Computed values

r²SCAN+rVV10 gives C2/m β-Ga2O3 as a free-standing (010) film of 10 cation layers (top and bottom surfaces each with 3 HCl added per 69 Å², Miller indices of the 12.2 × 3.0 × 5.8 Å cell) (remark: not checked against measurements) a surface stress f along the 5.81 Å cell axis (f > 0 for tension) of -0.74 N/m, a surface stress component perpendicular to the 5.81 Å axis (positive in tension) of -1.26 N/m and a magnitude of the surface stress fxy (x along the 5.81 Å cell edge) of 0.24 N/m.

r²SCAN+rVV10 gives a (100)-cut slab of θ-Al2O3 (C2/m) with 6 cationic layers and vacuum on both sides (indexed with a = 11.8 Å, b = 2.9 Å, c = 5.6 Å, (2×1) slab, each surface with 2 adsorbed HCl per 33 Å²) (remark: not checked against measurements) a surface stress f along the 5.81 Å cell axis (f > 0 for tension) of 0.92 N/m, a surface stress component perpendicular to the 5.81 Å axis (positive in tension) of 0.87 N/m and a magnitude of the surface stress fxy (x along the 5.81 Å cell edge) of 0.00 N/m.